the loss of one H atom from adsorbed CH₃N(CH₂)CH₃ to the Al/Ni-terminated NiAl(110) surface, leaving CH₃N(CH)CH₃* and H* was studied in rev-vdW-DF2 (remark: this method missed its lab check), where its activation energy from the adsorbed reactant equals 0.70 eV.

Within ωB97M-V//ωB97X-D3(BJ), the exchange reaction NbI₅(g) + BH₃(g) → NbHI₄(g) + BH₂I(g) (remark: not checked against measurements) is found to have an enthalpy of reaction at 298 K of -3.8 kJ mol⁻¹, a Gibbs free energy of reaction at 100 °C and 1 bar of -13.6 kJ mol⁻¹, a Gibbs free energy of reaction at 200 °C and 1 bar of -16.6 kJ mol⁻¹, a Gibbs free energy of reaction at 300 °C and 1 bar of -19.6 kJ mol⁻¹ and a Gibbs free energy of reaction at 400 °C and 1 bar of -22.7 kJ mol⁻¹.

Within r2SCAN + transition-state theory with r2SCAN vibrations, Ru₂Si in Pnma, orthorhombic (stoichiometric composition) (remark: this method missed its lab check on diffusion in compounds; a lower path may exist) is found to have an Arrhenius activation energy of the a-axis net-transport diffusion coefficient (not the tracer one) of Si at 300 °C of 3.77 eV, a log10 of the mass-transport (non-tracer) diffusion coefficient of Si along the a axis in cm²/s at 100 °C of -51.2, a log10 of the mass-transport (non-tracer) diffusion coefficient of Si along the a axis in cm²/s at 300 °C of -33.6, a log10 of the mass-transport (non-tracer) diffusion coefficient of Si along the a axis in cm²/s at 400 °C of -28.6, an a-axis diffusion prefactor D0 for net transport of silicon, not tracer of 0.4 cm²/s and an activation volume of the non-tracer, net-transport diffusivity of Si in the [100] direction of 0.95 atomic volumes.

Within r2SCAN+rVV10//rev-vdW-DF2, a C₂H₅ adlayer on the Al-terminated γ-TiAl(110) surface (supercell area of 1.37 nm²) (remark: not checked against measurements; the surface itself rearranges; the slab's lower magnetic state isn't used) is found to have an average formation energy per adsorbate at a coverage of 2.2 nm⁻², relative to gas-phase CH₄ and H₂ of 1.32 eV, an average formation energy per adsorbate at a coverage of 2.9 nm⁻², relative to gas-phase CH₄ and H₂ of 1.30 eV, an average formation energy per adsorbate at a coverage of 3.7 nm⁻², relative to gas-phase CH₄ and H₂ of 1.31 eV, an average formation energy per adsorbate at a coverage of 4.4 nm⁻², relative to gas-phase CH₄ and H₂ of 1.31 eV, an average formation energy per adsorbate at a coverage of 5.1 nm⁻², relative to gas-phase CH₄ and H₂ of 1.33 eV and an average formation energy per adsorbate at a coverage of 5.8 nm⁻², relative to gas-phase CH₄ and H₂ of 1.34 eV.

cubic In₂O₃ (Ia-3) doped with 1.9×10²¹ cm⁻³ Nb (6.25% of the In sites) (uncharged dopants in a regular array, each next to 6 oxygen atoms, r2SCAN lattice as before doping, point symmetry 2 at the dopant, SOC ignored) was studied in TASK on r2SCAN geometries (remark: not checked against measurements; another form is close in energy, and other methods may prefer it; the mass is rough, as the band is strongly mixed), where its doped-to-undoped band velocity ratio at the Fermi surface, corrected for supercell band folding equals 0.79.

Within transition-state theory with Eckart tunneling on PW6B95-D3(BJ)//ωB97X-D3(BJ), the gas-phase conversion of MoOCl₄ to MoO(OOH)Cl₃ via protonolysis by H₂O₂ with release of HCl (remark: the same calculation in ωB97M-V missed its lab check on rates) is found to have a log₁₀ of the second-order rate constant (cm³ molecule⁻¹ s⁻¹) in the infinite-pressure limit at 100 °C of -18.3, a log₁₀ of the second-order rate constant (cm³ molecule⁻¹ s⁻¹) in the infinite-pressure limit at 200 °C of -17.5, a log₁₀ of the second-order rate constant (cm³ molecule⁻¹ s⁻¹) in the infinite-pressure limit at 300 °C of -16.9 and a log₁₀ of the second-order rate constant (cm³ molecule⁻¹ s⁻¹) in the infinite-pressure limit at 400 °C of -16.4.

polar o-phase (Pca21) Hf₀.₂₅Zr₀.₇₅O₂ containing uncompensated O vacancies at a site concentration of 3.12% (zero pressure, single Zr₂₄Hf₈O₆₂ SQS realization, uniform (no nucleation or domain walls) switching via Pbcm with through-plane O displacement past the cations) was studied in PBEsol (remark: the same calculation in r2SCAN+rVV10 missed its lab check; real films switch at far lower fields), where its ideal coercive field from the steepest point of the switching energy profile, forward equals 13.8 MV/cm and its intrinsic coercive field from the maximum slope of the switching path, backward equals 13.5 MV/cm.

CH₂N* → HCN* + H* on Ru(10-15) was studied in rev-vdW-DF2, where its r(C···H) of the scissile bond in the transition structure equals 1.59 Å, its imaginary frequency of the transition state (magnitude, rigid slab) equals 828 cm^-1, its net Bader charge of the adsorbate at the transition state equals -0.91 e and its ΔZPE‡ (forward) equals -0.10 eV.

The Rh(Ga) defect in indium gallium zinc oxide in P2/m, monoclinic (cation-ordered cell, M = 0 μB at charge +2, M = 1 μB at charge +1) was studied in HSE06 + one-dimensional multiphonon theory (remark: from an extrapolated curve; other routes probably dominate; depends on where the coupling is taken; such values missed their lab check badly, and real capture can be far faster), where its direct nonradiative multiphonon electron capture cross section at T = 300 K, initial charge state +2 equals 3.2e-19 cm², its direct nonradiative multiphonon electron capture cross section at T = 150 K, initial charge state +2 equals 7.6e-20 cm², its direct nonradiative multiphonon electron capture cross section at T = 450 K, initial charge state +2 equals 1.1e-18 cm², its electron capture coefficient Cn at 300 K by direct multiphonon capture, initial charge state +2 equals 7.6e-12 cm³/s and its apparent activation energy for thermally activated electron capture, from σn(T) near 300 K, capture at charge +2 equals 0.08 eV.

SrPtSn in Pnma, orthorhombic (at the r2SCAN equilibrium geometry, lattice constants ordered b < a < c) was studied in r2SCAN+SOC + Boltzmann transport with a constant mean free path (remark: the same calculation in r2SCAN missed its lab check; the mean Hall coefficient's sign depends on the scattering that is assumed), where its ordinary RH at 295 K (H ∥ a, low-field limit, negative if electron-like) equals 1.42 ×10⁻¹⁰ m³/C, its ordinary low-field Hall coefficient RH for B ∥ b at 295 K (negative for electrons) equals -2.76 ×10⁻¹⁰ m³/C, its 295 K low-field ordinary Hall coefficient (B along c, electrons negative, holes positive) equals 0.075 ×10⁻¹⁰ m³/C and its ordinary ⟨RH⟩ (295 K, B → 0, orientation average) equals -0.421 ×10⁻¹⁰ m³/C.

ZnCl₂* → ZnCl* + Cl* on W(110) was studied in harmonic transition-state theory on optB88-vdW//rev-vdW-DF2 (remark: the same calculation in rev-vdW-DF2 missed its lab check on barriers; no saddle was found on the path; a reactant or product has no intact minimum), where its lg(k_rev/s⁻¹) at 300 °C, site-normalised, unit coverages equals 6.7.

Ga_i in a-SiBCN:H (8% H) (EF − E_VBM = Eg/2) was studied in PBEsol on r2SCAN geometries (remark: not checked against measurements; the glass is a bond-switching model; the guest binds to a flaw of the glass in some cells), where its equilibrium charge state equals 1 e.

The reaction [C4H10N]* + HfCp(NMe2)3 → NMe2* + [C4H10N]Hf(C5H5)(NMe2)2 (HfCp(NMe2)3 = (cyclopentadienyl)tris(dimethylamido)hafnium) at a full inhibitor layer of butylamine (bound by BuNH2 + OH* → C4H10N* + H2O; 4.2 per nm²), less one molecule per cell, on amorphous HfO₂ surface bearing 6.7 OH groups per nm² (surface cell area 1.19 nm²) was studied in r2SCAN+rVV10 (remark: not checked against measurements; in the adsorbed product the ligand only bridges to the surface; one patch of a glass that a learned potential made), where its energy of the adsorbed products relative to the separated reactants equals 0.10 eV.

Within rev-vdW-DF2, the reaction NH₃* + F* → NH₂* + HF* on Mo(110) precovered with 7.1 F per nm² (supercell area of 1.12 nm²) (remark: not checked against measurements; the layer rearranges into a higher form than its reference, and a lower one may exist; an adsorbed state may be short-lived) is found to have a surface reaction energy ΔE, each adsorbate in its own cell of 0.75 eV.

Within LAK with a full core hole on r2SCAN geometries, an O atom (neighbours Ga at 1.88 Å (which has 4 O), Ga at 1.91 Å (4 O), In at 2.19 Å (5 O), In at 2.55 Å (6 O); 2.25 Å from the defect) at an O vacancy (charge +2; the missing O was bonded to 4 In and 1 Ga; nearest metals Ga at 2.2 Å, In at 2.2 Å, In at 2.4 Å, In at 2.5 Å and In at 2.6 Å) in amorphous oxide of In and Ga in the atomic ratio 3:1 (remark: such values missed their lab check; a learned potential made the glass; includes a lasting rearrangement of the glass) is found to have a defect-induced shift of the same atom's O K-edge onset of 0.31 eV and an O K-edge XAS centroid shift vs. the same atom in the defect-free structure of -0.18 eV.

Within r2SCAN, V_O + F near the interface of a-Al₂O₃ on a-InGaZnO₄ (a-Al₂O₃ side of interface 1, d = 0.6 Å) (remark: one site in one model; shallow levels aren't counted) is found to have a thermodynamically stable charge state for all Fermi levels in the gap of amorphous InGaZnO₄ of 1 e.

Within r2SCAN-D4//ωB97X-D3(BJ), gaseous NH2Cl (name: chloroamine) (remark: not checked against measurements) is found to have an adiabatic IE of 9.38 eV, an adiabatic electron affinity (anion is a weakly bound complex of fragments) of 1.59 eV and a vertical detachment energy of the anion (weakly bound fragments) of 3.92 eV.

Within harmonic transition-state theory on r2SCAN+rVV10//rev-vdW-DF2, CH₃CH(CH₃)OH* → CH₃CH(CH₃)O* + H* on Ir(111) (remark: the same calculation in rev-vdW-DF2 missed its lab check on barriers) is found to have a 200 °C forward rate constant, log10(k/s⁻¹) of 6.6, a 300 °C forward rate constant, log10(k/s⁻¹) of 7.6, a 400 °C forward rate constant, log10(k/s⁻¹) of 8.3, a lg(k_rev/s⁻¹) at 300 °C, site-normalised, unit coverages of 6.4 and a log10 of the probability of reaction per surface impingement from the gas at 300 °C of -0.3.

Within LAK on r2SCAN geometries, a Zn atom (neighbours O at 1.92, 1.97 and 1.99 Å; H at 1.79 Å; nearest metal Zn at 2.88 Å; 1.79 Å from the defect) at an O vacancy holding one H (charge +1; as H on metal; the missing O was bonded to 1 In and 2 Zn; nearest metals Zn at 1.9 Å, In at 2.1 Å, Zn at 2.4 Å, Zn at 3.0 Å and Zn at 3.0 Å) in amorphous multicomponent oxide with In, Ga and Zn cations in a mole ratio of 1:3:6 (remark: such values missed their lab check; a learned potential made the glass) is found to have an electric quadrupole interaction constant C_Q(⁶⁷Zn) of 21.5 MHz and a η (EFG) of 0.74.

the beryllium–titanium neutral-atom pair in isolation (lowest-lying state found, rV(r)/(Z_1Z_2) in atomic units) was studied in scalar-relativistic r2SCAN (remark: not checked against measurements), where its screening function at an interatomic distance of 0.07 Å equals 0.617, its screening function at an interatomic distance of 0.1 Å equals 0.521, its screening function at an interatomic distance of 0.125 Å equals 0.459, its screening function at an interatomic distance of 0.15 Å equals 0.408, its screening function at an interatomic distance of 0.2 Å equals 0.327 and its screening function at an interatomic distance of 0.25 Å equals 0.261.

Within transition-state theory on rev-vdW-DF2//r2SCAN+rVV10, the reaction Si-H* + Ru(dmpd)2 → Si-Ru(dmpd)* + Hdmpd (with further changes of bonds; Ru(dmpd)2 = bis(2,4-dimethylpentadienyl)ruthenium) on Si(100)-2×1:H, with a single H on every dimer atom (1.18 nm² periodic slab, gas held at 10 Pa) (remark: this method missed its lab check on sticking probabilities; a lower path may exist; crowded by its periodic images; other bonds change too; the saddle may be that of another motion; with estimated vibrations) is found to have a base-10 logarithm of the per-site net rate in s⁻¹ at 150 °C, assuming no competing reactions of -13.1, a base-10 logarithm of the per-site net rate in s⁻¹ at 250 °C, assuming no competing reactions of -11.3, a base-10 logarithm of the per-site net rate in s⁻¹ at 350 °C, assuming no competing reactions of -10.1 and a base-10 logarithm of the per-site net rate in s⁻¹ at 450 °C, assuming no competing reactions of -9.2.

gaseous [VPh4]2 was studied in PBE0-D3(BJ) (remark: a ground state's spin is unsure), where its V-C internuclear separation (center-ligand) equals 2.004 Å, its central V atomic charge from intrinsic atomic orbitals equals 1.24 e, its QTAIM charge on the central V equals 1.74 e and its d(M···M), M = central atom equals 5.243 Å.

the bromine–hafnium neutral-atom pair in isolation (most stable electronic state found, E = 0 for the dissociated atoms) was studied in scalar-relativistic ωB97M-V (remark: not checked against measurements), where its interaction potential at an internuclear distance of 0.35 Å equals 8637.6 eV, its interaction potential at an internuclear distance of 0.4 Å equals 5874.7 eV, its interaction potential at an internuclear distance of 0.45 Å equals 4135.8 eV, its interaction potential at an internuclear distance of 0.5 Å equals 2977.0 eV, its interaction potential at an internuclear distance of 0.6 Å equals 1565.0 eV and its interaction potential at an internuclear distance of 0.7 Å equals 868.1 eV.

ε-Au₃In (r²SCAN geometry, a < c < b setting) was studied in r2SCAN + Boltzmann transport with a constant mean free path (remark: not checked against measurements), where its three-axis average of the transverse orbital MR at a field-mean free path product of 100 T nm equals 2.7 %, its three-axis average of the transverse orbital MR at a field-mean free path product of 1000 T nm equals 51 %, its ordinary (orbital) longitudinal magnetoresistance averaged over three axes at a field–mean-free-path product of 100 T nm equals 1.4 % and its ordinary (orbital) longitudinal magnetoresistance averaged over three axes at a field–mean-free-path product of 1000 T nm equals 21 %.